First-principles data

compound	symmetry	theory	result
ZrSn5S12	P2/m	HSE06+D3	density ρ 4.53 g/cm^3; decomposition energy (negative if stable) 25 meV/atom
(210) CuNb₄SiSb₂ surface	I4/mcm	r2SCAN	surface energy per unit area 1.3 J m-2
ArTl₂ThN₂	R3̄m	r2SCAN+rVV10	net spin moment 0.0 Bohr magnetons per atom
RaRb₂H₄	I4̄2d	r2SCAN+rVV10	B 19 GPa; modulus of rigidity 14 GPa; Young modulus 33 GPa